SnLiBa (P6₃/mmc, hexagonal) by PBEsol → ΔEf -0.48 eV/atom
TlIrRuHf (F4̄3m, cubic), constrained to the HfRuIrAl lattice by PBEsol → electronic DOS in a window of about ±0.2 eV centered on the Fermi energy 0.128 states/eV per atom
FeTa₅ (P4/mmm, tetragonal) by HSE12s (remark: doubtful: it relaxed to a cell whose proportions differ from the given one's by over 8%) → volume 17.6 Å³/atom
AlGa₄PAs₄ (R3m, rhombohedral) by HSE06 → ΔEf -0.50 eV/atom